Relaxed structures from a DFT study of an adlayer of atomic F on Al/Ru-terminated RuAl(110)

They can include metastable forms and reference structures, such as a clean host or a free molecule. Learned potentials proposed many of the starting structures, and made any amorphous part.

A slab (Al32F14Ru32), relaxed in rev-vdW-DF2 with the first 32 atoms held:
78
Lattice="10.3674 0 0 -3.4558 9.7744 0 0 0 22.5" pbc="T T F"
Ru 0.864 1.222 6
Al 3.456 1.222 6
Ru 6.048 1.222 6
Al 8.639 1.222 6
Al 0 3.665 6
Ru 2.592 3.665 6
Al 5.184 3.665 6
Ru 7.776 3.665 6
Ru -0.864 6.109 6
Al 1.728 6.109 6
Ru 4.32 6.109 6
Al 6.912 6.109 6
Al -1.728 8.553 6
Ru 0.864 8.553 6
Al 3.456 8.553 6
Ru 6.048 8.553 6
Al 0 0 8.116
Ru 2.592 0 8.116
Al 5.184 0 8.116
Ru 7.776 0 8.116
Ru -0.864 2.444 8.116
Al 1.728 2.444 8.116
Ru 4.32 2.444 8.116
Al 6.912 2.444 8.116
Al -1.728 4.887 8.116
Ru 0.864 4.887 8.116
Al 3.456 4.887 8.116
Ru 6.048 4.887 8.116
Ru -2.592 7.331 8.116
Al 0 7.331 8.116
Ru 2.592 7.331 8.116
Al 5.184 7.331 8.116
Al 3.454 1.202 10.01
Al 8.637 1.198 10.008
Al 1.807 6.009 10.024
Al 6.991 6.011 10.026
Al -1.74 8.54 10.106
Al 3.445 8.536 10.104
Al 0.025 3.752 10.172
Al 5.208 3.751 10.168
Ru -0.806 6.168 10.338
Ru 4.378 6.165 10.337
Ru 2.64 3.585 10.433
Ru 7.826 3.585 10.436
Ru 0.851 1.232 10.496
Ru 6.037 1.227 10.495
Ru 6.009 8.547 10.484
Ru 0.824 8.551 10.484
Ru 2.536 0.14 12.043
Ru 7.712 0.138 12.043
Ru 4.437 2.139 12.011
Ru 9.605 2.131 12.009
Ru 2.211 7.399 12.064
Ru 7.396 7.401 12.064
Ru 6.186 5.149 12.18
Ru 1.009 5.165 12.186
Al -1.544 4.882 12.504
Al 3.644 4.871 12.504
Al -0.422 7.455 12.794
Al 4.765 7.451 12.791
Al 1.81 2.753 12.976
Al 6.979 2.769 13.003
F 3.38 3.491 13.733
F 8.569 3.496 13.73
F 4.638 0.846 13.807
F 9.821 0.854 13.811
F 1.939 1.252 13.861
F 7.124 1.26 13.867
F -1.285 6.144 13.853
F 3.916 6.133 13.851
F 0.926 3.855 14.018
Al 1.796 9.002 14.038
Al 6.977 9.008 14.036
F 6.125 3.885 14.053
F 0.145 8.281 14.336
F 5.326 8.287 14.33
F -2.517 8.772 15.419
F 2.67 8.77 15.422

A slab (Al32F14Ru32), relaxed in rev-vdW-DF2 with the first 32 atoms held:
78
Lattice="10.3674 0 0 -3.4558 9.7744 0 0 0 22.5" pbc="T T F"
Ru 0.864 1.222 6
Al 3.456 1.222 6
Ru 6.048 1.222 6
Al 8.639 1.222 6
Al 0 3.665 6
Ru 2.592 3.665 6
Al 5.184 3.665 6
Ru 7.776 3.665 6
Ru -0.864 6.109 6
Al 1.728 6.109 6
Ru 4.32 6.109 6
Al 6.912 6.109 6
Al -1.728 8.553 6
Ru 0.864 8.553 6
Al 3.456 8.553 6
Ru 6.048 8.553 6
Al 0 0 8.116
Ru 2.592 0 8.116
Al 5.184 0 8.116
Ru 7.776 0 8.116
Ru -0.864 2.444 8.116
Al 1.728 2.444 8.116
Ru 4.32 2.444 8.116
Al 6.912 2.444 8.116
Al -1.728 4.887 8.116
Ru 0.864 4.887 8.116
Al 3.456 4.887 8.116
Ru 6.048 4.887 8.116
Ru -2.592 7.331 8.116
Al 0 7.331 8.116
Ru 2.592 7.331 8.116
Al 5.184 7.331 8.116
Al 3.442 1.309 10.043
Al 8.647 1.175 10.054
Al 5.094 3.677 10.091
Al 1.731 6.089 10.13
Al 6.847 6.149 10.089
Al 3.591 8.54 10.088
Ru 6.027 1.216 10.229
Al 0.015 3.667 10.187
Al -1.719 8.529 10.173
Ru 2.559 3.669 10.325
Ru 4.29 6.108 10.319
Ru 7.773 3.636 10.383
Ru -0.905 6.075 10.441
Ru 0.932 8.604 10.414
Ru 6.096 8.582 10.445
Ru 0.874 1.19 10.52
Ru 2.74 0.22 12.025
Ru 6.239 4.605 12.039
Ru 7.233 0.386 12.075
Ru 9.391 2.227 12.1
Ru 2.493 7.676 12.068
Ru 4.771 2.161 12.15
Ru 0.88 5.05 12.212
Ru 7.779 7.068 12.198
Al 3.649 4.704 12.433
Al 1.671 2.673 12.539
Al 5.129 7.132 12.46
Al -0.062 7.543 12.711
Al -1.588 4.594 12.779
Al 6.556 9.487 12.911
F 2.495 4.036 13.709
F 4.313 5.941 13.657
F 1.99 1.473 13.752
F 5.328 8.371 13.771
F -2.559 8.649 13.796
F 9.779 1.103 13.939
F -2.055 5.823 13.949
F 0.388 6.353 13.927
F 0.28 8.99 13.931
Al 5.413 0.044 14.014
F 8.075 3.254 13.966
Al 6.334 2.647 14.253
F 2.599 8.248 14.369
F 6.957 0.991 14.719
F 4.667 1.475 14.755
F 5.92 3.787 15.39

A slab (Al32F14Ru32), relaxed in rev-vdW-DF2 with the first 32 atoms held:
78
Lattice="10.3674 0 0 -3.4558 9.7744 0 0 0 22.5" pbc="T T F"
Ru 0.864 1.222 6
Al 3.456 1.222 6
Ru 6.048 1.222 6
Al 8.639 1.222 6
Al 0 3.665 6
Ru 2.592 3.665 6
Al 5.184 3.665 6
Ru 7.776 3.665 6
Ru -0.864 6.109 6
Al 1.728 6.109 6
Ru 4.32 6.109 6
Al 6.912 6.109 6
Al -1.728 8.553 6
Ru 0.864 8.553 6
Al 3.456 8.553 6
Ru 6.048 8.553 6
Al 0 0 8.116
Ru 2.592 0 8.116
Al 5.184 0 8.116
Ru 7.776 0 8.116
Ru -0.864 2.444 8.116
Al 1.728 2.444 8.116
Ru 4.32 2.444 8.116
Al 6.912 2.444 8.116
Al -1.728 4.887 8.116
Ru 0.864 4.887 8.116
Al 3.456 4.887 8.116
Ru 6.048 4.887 8.116
Ru -2.592 7.331 8.116
Al 0 7.331 8.116
Ru 2.592 7.331 8.116
Al 5.184 7.331 8.116
Al 3.457 1.117 10.052
Al 8.641 1.291 10.103
Al -0.143 3.668 10.071
Al 1.698 6.107 10.114
Al 6.962 6.086 10.101
Al -1.626 8.562 10.096
Ru 0.869 1.23 10.206
Al 5.171 3.688 10.164
Al 3.454 8.587 10.174
Ru -0.847 6.117 10.319
Ru 0.913 8.541 10.327
Ru 2.543 3.597 10.416
Ru 7.719 3.654 10.425
Ru 6.064 8.592 10.381
Ru 6.029 1.27 10.502
Ru 4.339 6.148 10.474
Ru 4.161 2.22 12.023
Ru 7.918 0.171 12.12
Ru 0.933 4.457 12.051
Ru 7.613 7.646 12.051
Ru 2.11 0.284 12.165
Ru -0.07 2.108 12.21
Ru 5.987 5.122 12.19
Ru 2.607 7.146 12.16
Al -0.169 7.513 12.441
Al -1.728 5.136 12.456
Al 1.836 9.548 12.535
Al 3.422 4.625 12.8
Al 5.095 7.592 12.806
Al 7.294 2.704 12.875
F -0.72 6.195 13.637
F 4.922 0.981 13.734
F 8.542 3.822 13.713
F 0.991 8.204 13.693
F 6.057 3.558 13.77
F 7.514 1.329 13.924
F 2.982 5.89 13.941
F 3.156 3.229 14.015
F 5.447 6.33 13.974
F 5.746 8.917 13.987
Al -2.861 9.557 14.271
Al 1.455 2.493 14.353
F 2.196 0.92 14.777
F -0.119 1.36 14.771
F -2.419 8.305 15.279
F 0.996 3.71 15.389

A slab (Al32F16Ru32), relaxed in rev-vdW-DF2 with the first 32 atoms held:
80
Lattice="10.3674 0 0 -3.4558 9.7744 0 0 0 22.5" pbc="T T F"
Ru 0.864 1.222 6
Al 3.456 1.222 6
Ru 6.048 1.222 6
Al 8.639 1.222 6
Al 0 3.665 6
Ru 2.592 3.665 6
Al 5.184 3.665 6
Ru 7.776 3.665 6
Ru -0.864 6.109 6
Al 1.728 6.109 6
Ru 4.32 6.109 6
Al 6.912 6.109 6
Al -1.728 8.553 6
Ru 0.864 8.553 6
Al 3.456 8.553 6
Ru 6.048 8.553 6
Al 0 0 8.116
Ru 2.592 0 8.116
Al 5.184 0 8.116
Ru 7.776 0 8.116
Ru -0.864 2.444 8.116
Al 1.728 2.444 8.116
Ru 4.32 2.444 8.116
Al 6.912 2.444 8.116
Al -1.728 4.887 8.116
Ru 0.864 4.887 8.116
Al 3.456 4.887 8.116
Ru 6.048 4.887 8.116
Ru -2.592 7.331 8.116
Al 0 7.331 8.116
Ru 2.592 7.331 8.116
Al 5.184 7.331 8.116
Al 3.438 1.226 10
Al 1.71 6.114 10
Al -0.057 3.766 10.056
Al -1.785 8.654 10.056
Al 8.55 1.193 10.182
Al 5.27 3.67 10.203
Al 6.822 6.081 10.182
Al 3.542 8.557 10.203
Ru 5.984 1.15 10.343
Ru 4.256 6.037 10.342
Ru 0.83 1.343 10.353
Ru 7.825 3.656 10.365
Ru -0.898 6.23 10.353
Ru 6.097 8.543 10.365
Ru 2.603 3.668 10.485
Ru 0.875 8.555 10.485
Ru 1.189 4.813 11.985
Ru -0.539 9.7 11.985
Ru -0.57 2.504 12.092
Ru 3.828 2.451 12.073
Ru 2.101 7.338 12.073
Ru -2.298 7.391 12.092
Ru 6.155 4.863 12.333
Ru 4.427 9.749 12.333
Al 6.571 2.436 12.396
Al 4.843 7.323 12.396
Al -1.496 4.88 12.533
Al -3.225 9.767 12.533
Al 3.407 4.823 13.43
Al 1.68 9.71 13.429
F 7.916 2.026 13.467
F 6.188 6.912 13.467
F 1.514 0.529 13.77
F 5.354 1.735 13.766
F 7.723 4.586 13.832
F -0.213 5.417 13.77
F 3.626 6.622 13.767
F 5.995 9.473 13.832
F 0.326 2.64 14.104
F -1.402 7.527 14.104
F 4.967 4.534 14.157
F 3.239 9.422 14.157
Al 2.048 2.314 14.261
Al 0.321 7.202 14.261
F 2.41 4.1 14.718
F 0.683 8.988 14.717
F 2.88 1.705 15.565
F 1.152 6.593 15.564

A slab (Al32F16Ru32), relaxed in rev-vdW-DF2 with the first 32 atoms held:
80
Lattice="10.3674 0 0 -3.4558 9.7744 0 0 0 22.5" pbc="T T F"
Ru 0.864 1.222 6
Al 3.456 1.222 6
Ru 6.048 1.222 6
Al 8.639 1.222 6
Al 0 3.665 6
Ru 2.592 3.665 6
Al 5.184 3.665 6
Ru 7.776 3.665 6
Ru -0.864 6.109 6
Al 1.728 6.109 6
Ru 4.32 6.109 6
Al 6.912 6.109 6
Al -1.728 8.553 6
Ru 0.864 8.553 6
Al 3.456 8.553 6
Ru 6.048 8.553 6
Al 0 0 8.116
Ru 2.592 0 8.116
Al 5.184 0 8.116
Ru 7.776 0 8.116
Ru -0.864 2.444 8.116
Al 1.728 2.444 8.116
Ru 4.32 2.444 8.116
Al 6.912 2.444 8.116
Al -1.728 4.887 8.116
Ru 0.864 4.887 8.116
Al 3.456 4.887 8.116
Ru 6.048 4.887 8.116
Ru -2.592 7.331 8.116
Al 0 7.331 8.116
Ru 2.592 7.331 8.116
Al 5.184 7.331 8.116
Al 8.521 1.314 10.046
Al 5.293 3.58 10.011
Al 1.609 6.202 10.046
Al -1.619 8.467 10.011
Al 3.493 1.201 10.13
Al 6.949 6.089 10.13
Al -0.028 3.705 10.159
Al 3.428 8.592 10.159
Ru 0.76 1.145 10.409
Ru 6.037 1.198 10.429
Ru 7.795 3.695 10.393
Ru 4.215 6.032 10.409
Ru -0.875 6.085 10.429
Ru 0.883 8.582 10.393
Ru 2.652 3.765 10.487
Ru 6.107 8.652 10.487
Ru 2.101 0.075 12.033
Ru 5.555 4.961 12.033
Ru 8.113 0.072 12.092
Ru -0.649 2.098 12.129
Ru 4.197 2.772 12.075
Ru 1.202 4.958 12.091
Ru 2.806 6.985 12.13
Ru 7.653 7.66 12.075
Al 6.869 2.567 12.482
Al -0.042 7.453 12.482
Al 4.97 0.082 12.627
Al 8.425 4.97 12.627
Al 1.934 2.429 13.231
Al 5.389 7.314 13.229
F -0.647 4.008 13.387
F 2.808 8.894 13.387
F 7.176 3.99 13.648
F 0.262 8.877 13.648
F 7.263 1.437 13.737
F 0.355 6.324 13.737
F 4.729 1.427 13.757
F -2.181 6.315 13.756
F 2.326 3.877 14.235
F 5.774 8.768 14.228
Al 0.485 0.052 14.425
F 9.789 1.423 14.383
Al 3.946 4.937 14.427
F 2.881 6.307 14.383
F 1.86 1.349 14.657
F 5.319 6.238 14.657
F 4.532 3.919 15.594
F -2.39 8.806 15.593

A slab (Al32F16Ru32), relaxed in rev-vdW-DF2 with the first 32 atoms held:
80
Lattice="10.3674 0 0 -3.4558 9.7744 0 0 0 22.5" pbc="T T F"
Ru 0.864 1.222 6
Al 3.456 1.222 6
Ru 6.048 1.222 6
Al 8.639 1.222 6
Al 0 3.665 6
Ru 2.592 3.665 6
Al 5.184 3.665 6
Ru 7.776 3.665 6
Ru -0.864 6.109 6
Al 1.728 6.109 6
Ru 4.32 6.109 6
Al 6.912 6.109 6
Al -1.728 8.553 6
Ru 0.864 8.553 6
Al 3.456 8.553 6
Ru 6.048 8.553 6
Al 0 0 8.116
Ru 2.592 0 8.116
Al 5.184 0 8.116
Ru 7.776 0 8.116
Ru -0.864 2.444 8.116
Al 1.728 2.444 8.116
Ru 4.32 2.444 8.116
Al 6.912 2.444 8.116
Al -1.728 4.887 8.116
Ru 0.864 4.887 8.116
Al 3.456 4.887 8.116
Ru 6.048 4.887 8.116
Ru -2.592 7.331 8.116
Al 0 7.331 8.116
Ru 2.592 7.331 8.116
Al 5.184 7.331 8.116
Al 6.876 6.153 10.01
Al -1.699 8.551 10.026
Al 8.588 1.394 10.102
Al -0.056 3.66 10.104
Al 3.461 1.261 10.212
Al 5.162 3.678 10.215
Al 1.769 6.165 10.233
Al 3.436 8.516 10.194
Ru 6.067 1.139 10.277
Ru 0.831 1.197 10.264
Ru -0.933 6.082 10.285
Ru 2.585 3.737 10.439
Ru 7.694 3.784 10.403
Ru 4.374 6.15 10.353
Ru 0.876 8.617 10.396
Ru 6.064 8.637 10.354
Ru 7.69 7.419 12.045
Ru 4.98 9.766 12.079
Ru -0.647 2.396 12.214
Ru 6.401 5.438 12.248
Ru -1.099 9.426 12.241
Ru 1.876 2.059 12.301
Al 6.903 2.364 12.331
Ru 0.714 4.677 12.268
Ru 0.106 6.996 12.312
Al 4.028 7.051 12.693
Al 1.553 9.498 12.785
F 5.715 1.352 13.271
F 3.012 8.489 13.366
Al 3.162 4.09 13.547
F 4.905 4.202 13.478
F 8.026 2.359 13.679
F 3.046 5.911 13.688
F 5.367 7.023 13.779
F 3.331 2.338 13.901
F 7.508 4.768 14.009
Al -1.286 5.483 13.988
Al 0.684 0.439 14.1
F 5.965 9.639 14.139
Al 0.625 3.428 14.441
F 0.818 9.515 14.459
Al -0.485 8.208 14.721
F -1.785 6.871 15.004
F 2.14 4.068 15.148
F 0.476 1.862 15.292
F -0.607 4.383 15.315
F -1.74 9.376 15.366
F 0.542 7.371 15.76

A slab (Al32F16Ru32), relaxed in rev-vdW-DF2 with the first 32 atoms held:
80
Lattice="10.3674 0 0 -3.4558 9.7744 0 0 0 22.5" pbc="T T F"
Ru 0.864 1.222 6
Al 3.456 1.222 6
Ru 6.048 1.222 6
Al 8.639 1.222 6
Al 0 3.665 6
Ru 2.592 3.665 6
Al 5.184 3.665 6
Ru 7.776 3.665 6
Ru -0.864 6.109 6
Al 1.728 6.109 6
Ru 4.32 6.109 6
Al 6.912 6.109 6
Al -1.728 8.553 6
Ru 0.864 8.553 6
Al 3.456 8.553 6
Ru 6.048 8.553 6
Al 0 0 8.116
Ru 2.592 0 8.116
Al 5.184 0 8.116
Ru 7.776 0 8.116
Ru -0.864 2.444 8.116
Al 1.728 2.444 8.116
Ru 4.32 2.444 8.116
Al 6.912 2.444 8.116
Al -1.728 4.887 8.116
Ru 0.864 4.887 8.116
Al 3.456 4.887 8.116
Ru 6.048 4.887 8.116
Ru -2.592 7.331 8.116
Al 0 7.331 8.116
Ru 2.592 7.331 8.116
Al 5.184 7.331 8.116
Al 3.362 1.298 10.12
Al 8.635 1.213 10.163
Al 0.149 3.626 10.243
Al 5.287 3.649 10.246
Ru 7.935 3.696 10.22
Ru -0.942 6.07 10.157
Al 1.694 6.11 10.25
Ru 4.271 6.053 10.242
Al 6.82 6.144 10.154
Al 3.517 8.482 10.213
Al -1.798 8.562 10.237
Ru 0.889 8.627 10.152
Ru 6.036 1.101 10.252
Ru 0.835 1.202 10.373
Ru 6.019 8.548 10.427
Ru 2.719 3.756 10.479
Ru 4.719 1.98 12.21
Ru -0.355 9.629 12.177
Ru 6.902 4.578 12.32
Ru -0.209 5.543 12.337
Ru -2.33 6.752 12.295
Ru 1.668 8.115 12.334
Ru 6.57 0.164 12.485
Al 10.09 0.311 12.521
Al 1.935 2.177 12.469
Ru 9.05 3.464 12.471
Al 5.219 7.609 12.631
F 8.584 1.182 13.123
Al 3.402 4.612 13.135
F 4.892 5.873 13.066
F 0.731 1.326 13.628
F 6.441 8.654 13.617
F 2.065 3.46 13.71
F 2.459 5.939 13.719
F 4.035 8.204 13.768
F -1.402 8.556 14.084
Al -0.054 7.476 14.231
Al 5.902 3.099 14.296
Al 4.591 0.453 14.376
F 4.387 4.024 14.641
Al 8.371 5.042 14.71
F -0.884 3.727 14.852
F 7.262 6.328 14.912
F 3.221 1.195 15.028
F 5.788 1.554 15.284
F 1.006 8.599 15.259
F 7.034 3.866 15.442
F -0.604 6.237 15.386

A slab (Al32F16Ru32), relaxed in rev-vdW-DF2 with the first 32 atoms held:
80
Lattice="10.3674 0 0 -3.4558 9.7744 0 0 0 22.5" pbc="T T F"
Ru 0.864 1.222 6
Al 3.456 1.222 6
Ru 6.048 1.222 6
Al 8.639 1.222 6
Al 0 3.665 6
Ru 2.592 3.665 6
Al 5.184 3.665 6
Ru 7.776 3.665 6
Ru -0.864 6.109 6
Al 1.728 6.109 6
Ru 4.32 6.109 6
Al 6.912 6.109 6
Al -1.728 8.553 6
Ru 0.864 8.553 6
Al 3.456 8.553 6
Ru 6.048 8.553 6
Al 0 0 8.116
Ru 2.592 0 8.116
Al 5.184 0 8.116
Ru 7.776 0 8.116
Ru -0.864 2.444 8.116
Al 1.728 2.444 8.116
Ru 4.32 2.444 8.116
Al 6.912 2.444 8.116
Al -1.728 4.887 8.116
Ru 0.864 4.887 8.116
Al 3.456 4.887 8.116
Ru 6.048 4.887 8.116
Ru -2.592 7.331 8.116
Al 0 7.331 8.116
Ru 2.592 7.331 8.116
Al 5.184 7.331 8.116
Al 3.561 1.193 10.032
Al 5.189 3.702 10.036
Al 8.742 1.186 10.063
Al -0.018 3.571 10.095
Al -1.658 8.471 10.114
Ru 7.795 3.668 10.166
Al 6.893 6.1 10.238
Al 1.692 6.176 10.174
Al 3.46 8.502 10.229
Ru 4.261 6.021 10.34
Ru 0.954 1.182 10.368
Ru 6.157 1.282 10.447
Ru -0.898 6.03 10.37
Ru 0.905 8.581 10.358
Ru 6.045 8.587 10.358
Ru 2.589 3.664 10.573
Ru 4.251 2.467 12.031
Ru 2.475 0.409 12.08
Ru 8.882 2.711 12.083
Ru 0.902 4.606 12.066
Ru 7.847 0.302 12.184
Ru 6.373 3.807 12.213
Ru -2.579 7.584 12.21
Al 5.374 7.038 12.352
Al 0.057 7.133 12.421
Ru 2.518 7.203 12.351
Al 5.169 0.052 12.572
Al -0.011 0.382 12.8
Al 3.55 4.872 12.979
F 4.415 8.068 13.415
F 5.205 5.546 13.504
F -0.833 8.263 13.488
Al -1.508 4.665 13.657
F 7.676 5.92 13.785
F 1.679 8.565 13.821
F 6.844 8.693 13.809
F 5.474 1.3 13.892
F -0.183 5.849 13.923
F 3.587 3.431 14.081
F 1.208 3.666 14.05
F 2.797 5.979 14.116
F 0.33 1.4 14.237
Al 2.061 2.123 14.179
F 7.91 0.921 14.414
Al 6.992 2.4 14.429
F 8.545 3.557 14.975
F 2.649 1.445 15.569
F 6.119 3.057 15.678

A slab (Al32F16Ru32), relaxed in rev-vdW-DF2 with the first 32 atoms held:
80
Lattice="10.3674 0 0 -3.4558 9.7744 0 0 0 22.5" pbc="T T F"
Ru 0.864 1.222 6
Al 3.456 1.222 6
Ru 6.048 1.222 6
Al 8.639 1.222 6
Al 0 3.665 6
Ru 2.592 3.665 6
Al 5.184 3.665 6
Ru 7.776 3.665 6
Ru -0.864 6.109 6
Al 1.728 6.109 6
Ru 4.32 6.109 6
Al 6.912 6.109 6
Al -1.728 8.553 6
Ru 0.864 8.553 6
Al 3.456 8.553 6
Ru 6.048 8.553 6
Al 0 0 8.116
Ru 2.592 0 8.116
Al 5.184 0 8.116
Ru 7.776 0 8.116
Ru -0.864 2.444 8.116
Al 1.728 2.444 8.116
Ru 4.32 2.444 8.116
Al 6.912 2.444 8.116
Al -1.728 4.887 8.116
Ru 0.864 4.887 8.116
Al 3.456 4.887 8.116
Ru 6.048 4.887 8.116
Ru -2.592 7.331 8.116
Al 0 7.331 8.116
Ru 2.592 7.331 8.116
Al 5.184 7.331 8.116
Al 5.126 3.744 10.049
Al 6.922 6.137 10.021
Al -0.002 3.717 10.055
Al 3.438 8.604 10.076
Al 3.452 1.134 10.18
Ru 0.809 1.176 10.221
Al 8.539 1.209 10.198
Al -1.664 8.495 10.217
Ru 6.125 8.652 10.226
Ru 5.972 1.282 10.307
Ru 2.583 3.633 10.317
Al 1.711 6.087 10.273
Ru 4.281 6.153 10.35
Ru 0.942 8.523 10.312
Ru -0.898 6.066 10.431
Ru 7.705 3.633 10.809
Ru 1.949 1.93 12.137
Ru 4.572 2.517 12.088
Ru -0.824 2.565 12.101
Ru 6.193 4.988 12.088
Ru 6.941 7.255 12.243
Ru 4.805 9.086 12.15
Ru 0.74 4.502 12.318
Ru 2.772 7.699 12.261
Al 3.449 4.858 12.438
Al -0.782 7.063 12.835
F 0.92 6.621 13.242
F 0.957 0.334 13.418
Al 3.781 0.434 13.402
Al 7.563 2.765 13.655
F -0.553 8.662 13.658
F 1.823 9.429 13.737
F 5.924 2.219 13.847
Al 9.875 0.97 14.214
F 3.379 4.05 14.154
Al 7.45 5.729 14.244
Al 5.565 7.75 14.324
F 0.937 4.19 14.527
F -1.225 6.203 14.478
F 3.951 7.384 14.697
F 3.112 1.486 14.762
F 8.313 1.65 14.918
F 7.615 4.098 14.941
Al 2.093 3.042 15.166
F 6.138 9.226 15.207
F 0.615 1.88 15.333
F 6.466 6.578 15.479
F 2.545 3.341 16.723

A slab (Al32F16Ru32), relaxed in rev-vdW-DF2 with the first 32 atoms held:
80
Lattice="10.3674 0 0 -3.4558 9.7744 0 0 0 22.5" pbc="T T F"
Ru 0.864 1.222 6
Al 3.456 1.222 6
Ru 6.048 1.222 6
Al 8.639 1.222 6
Al 0 3.665 6
Ru 2.592 3.665 6
Al 5.184 3.665 6
Ru 7.776 3.665 6
Ru -0.864 6.109 6
Al 1.728 6.109 6
Ru 4.32 6.109 6
Al 6.912 6.109 6
Al -1.728 8.553 6
Ru 0.864 8.553 6
Al 3.456 8.553 6
Ru 6.048 8.553 6
Al 0 0 8.116
Ru 2.592 0 8.116
Al 5.184 0 8.116
Ru 7.776 0 8.116
Ru -0.864 2.444 8.116
Al 1.728 2.444 8.116
Ru 4.32 2.444 8.116
Al 6.912 2.444 8.116
Al -1.728 4.887 8.116
Ru 0.864 4.887 8.116
Al 3.456 4.887 8.116
Ru 6.048 4.887 8.116
Ru -2.592 7.331 8.116
Al 0 7.331 8.116
Ru 2.592 7.331 8.116
Al 5.184 7.331 8.116
Al 0.056 3.59 10.134
Al 3.532 8.539 10.118
Ru 5.969 1.19 10.226
Al 8.641 1.222 10.223
Al 3.402 1.286 10.213
Al 5.147 3.683 10.233
Ru 7.77 3.763 10.205
Ru -0.942 6.005 10.239
Al 1.684 6.094 10.228
Al 6.836 6.185 10.241
Al -1.701 8.516 10.176
Ru 0.909 8.613 10.202
Ru 0.88 1.188 10.291
Ru 4.285 6.113 10.282
Ru 2.575 3.678 10.432
Ru 6.089 8.599 10.369
Ru 7.301 0.297 12.244
Ru 2.337 7.722 12.152
Ru 8.977 2.895 12.255
Ru 0.197 4.879 12.271
Ru 7.145 4.513 12.44
Al 4.952 7.528 12.39
Ru 0.266 9.337 12.448
Ru 5.062 1.341 12.485
Al 3.216 5.288 12.46
Ru -1.841 6.315 12.493
Al -3.312 9.495 12.526
Al 1.885 2.652 12.708
F -1.852 8.676 13.216
F 0.449 1.331 13.332
F 4.778 5.963 13.38
F 2.898 1.653 13.723
F 2.765 4.112 13.707
F 5.967 8.475 13.65
F 5.899 3.126 13.915
Al 7.298 2.03 14.139
F 2.421 6.906 14.461
Al 1.008 7.895 14.467
Al -1.275 4.508 14.565
F -0.353 7.092 15.033
F 0.322 4.327 15.067
F 7.839 5.489 15.129
F 8.412 2.926 15.249
F 6.65 1.186 15.618
F 1.485 8.954 15.856
F 4.208 8.54 16.291
Al 2.955 9.549 16.657
F 6.032 0.253 18.18

A slab (Al32F20Ru32), relaxed in rev-vdW-DF2 with the first 32 atoms held:
84
Lattice="10.3674 0 0 -3.4558 9.7744 0 0 0 22.5" pbc="T T F"
Ru 0.864 1.222 6
Al 3.456 1.222 6
Ru 6.048 1.222 6
Al 8.639 1.222 6
Al 0 3.665 6
Ru 2.592 3.665 6
Al 5.184 3.665 6
Ru 7.776 3.665 6
Ru -0.864 6.109 6
Al 1.728 6.109 6
Ru 4.32 6.109 6
Al 6.912 6.109 6
Al -1.728 8.553 6
Ru 0.864 8.553 6
Al 3.456 8.553 6
Ru 6.048 8.553 6
Al 0 0 8.116
Ru 2.592 0 8.116
Al 5.184 0 8.116
Ru 7.776 0 8.116
Ru -0.864 2.444 8.116
Al 1.728 2.444 8.116
Ru 4.32 2.444 8.116
Al 6.912 2.444 8.116
Al -1.728 4.887 8.116
Ru 0.864 4.887 8.116
Al 3.456 4.887 8.116
Ru 6.048 4.887 8.116
Ru -2.592 7.331 8.116
Al 0 7.331 8.116
Ru 2.592 7.331 8.116
Al 5.184 7.331 8.116
Al 0.05 3.63 9.976
Al 5.235 3.629 9.976
Al -1.677 8.517 9.976
Al 3.505 8.517 9.976
Al 3.406 1.257 10.118
Al 8.589 1.258 10.118
Al 1.677 6.145 10.118
Al 6.861 6.144 10.118
Ru 0.83 1.182 10.517
Ru 6.013 1.182 10.517
Ru 2.618 3.711 10.517
Ru 7.802 3.712 10.517
Ru -0.899 6.069 10.517
Ru 4.285 6.069 10.518
Ru 0.89 8.598 10.517
Ru 6.074 8.598 10.517
Ru -0.733 2.582 12.001
Ru 4.448 2.584 12
Ru 0.778 4.719 12.001
Ru 5.959 4.719 12.001
Ru -2.463 7.47 12
Ru 2.723 7.468 12.001
Ru -0.954 9.606 12
Ru 4.233 9.605 12.001
Al 4.771 0.29 13.205
Al 9.952 0.294 13.214
Al 3.04 5.182 13.217
Al 8.227 5.178 13.207
F 0.875 3.046 13.727
F 6.056 3.048 13.727
F -0.855 7.935 13.726
F 4.331 7.934 13.726
F 1.196 0.657 14.065
F 6.38 0.658 14.06
F 3.233 3.54 14.065
F 8.417 3.538 14.063
F -0.531 5.546 14.061
F 4.652 5.545 14.066
F 1.505 8.425 14.062
F 6.689 8.427 14.063
F 3.677 1.066 14.558
F 8.858 1.065 14.564
Al 2.162 2.136 14.617
Al 7.343 2.137 14.617
F 1.946 5.953 14.566
F 7.133 5.953 14.56
Al 0.431 7.025 14.618
Al 5.618 7.024 14.618
F 1.864 2.347 16.218
F 7.044 2.347 16.218
F 0.13 7.238 16.218
F 5.32 7.237 16.218
